Computed values

At the DFT (r2SCAN) level, KPd3Bi4 (space group P-3m1) shows a formation energy of -0.32 eV/atom.